Simulation summary

CuZr8(100) surface [I4/mmm], 9.5 Å thin film; HSE06; work function 3.41 eV
Ag3La4Pd(110) surface [P4/mmm], 13.2 Å thin film; v2-sregTM; work function 2.92 eV
Ta4WRu [P4/mmm], (110) surface, 9.0 Å film; HSE06; work function 4.72 eV
HfInIr(10-10) surface [P-62m], 8.8 Å thin film; HSEsol; work function 4.24 eV